Crystal  Symmetry  Functional  Result
Ga3Al3P5As  P3m1  MACE-MPA-0 (machine-learned potential)  B0 86 GPa
Si7C  P-43m  GFN1-xTB (tight binding)  atomic volume 19 Å³ per atom